First-principles data

compound	case	functional	remark	result
amorphous Ga-Zn mixed oxide with a molar Ga-to-Zn ratio of 5:1	Ga atom (bonded to 4 O; 2.52 Å from the defect) at an O vacancy with one H 2.8 Å away (charge -1; as H on metal; the missing O was bonded to 3 Ga; the metals nearest to the vacant site are Ga at 1.5 Å, Ga at 1.6 Å, Ga at 2.3 Å, Ga at 2.9 Å and Ga at 3.1 Å)	r²SCAN	such values missed their lab check; a learned potential made the glass; metals trap two of the electrons	C_Q(⁷¹Ga) -11.3 MHz; quadrupolar asymmetry parameter ηQ 0.56
F-terminated monoclinic HfO2(001) (7.6 bridging F/nm²)	surface O atom (bonded to 2 Hf, and to Ti of the adsorbate; 0.2 Å below the adsorbate-free surface's top heavy atom) beside intact adsorbed TiCl4, adsorption density 0.95 nm⁻²	r2SCAN on r2SCAN+rVV10 geometries	one of several forms of this termination; the surface is metastable, as it has a lower form	ground-state q_Bader(O) -1.23 e; atoms-in-molecules (AIM) charge on O with the core vacancy present and its charge counted -0.77 e
α-cristobalite SiO2(101) surface with 4.9 single silanol groups per nm²	band of the bend of OH bonded to Si (mixed with the Si-O stretch of OH bonded to Si; the 2nd highest in wavenumber of 3 such; one mode per cell) at the reacting site before the step Zr-O-H* + HfCl4 → Zr-O-HfCl3* + HCl (earlier: ZrCl4 binds at O-H and loses Cl as HCl, then H2O replaces the grafted group's Cl with OH, releasing HCl (three times)), computational cell 1.6 nm² in area	GGA-PBEsol	such values missed their lab check in r2SCAN+rVV10	ν̃_harm 992 cm^-1
TiN/Al0.67Sc0.33N/TiN stack in short circuit ((0001)-oriented wurtzite film, Ti-terminated (111) electrodes)	8 cation planes thick, ordered alloy with zigzag chains of the rarer cation, rock-salt TiN strained to fit the film, abrupt single-domain model, with Al in place of all the outermost cations at its top interface, polarized away from the top interface	r2SCAN+rVV10	not checked against measurements	mean out-of-plane polar shift between the cation and anion sublattices in the bulk 0.50 Å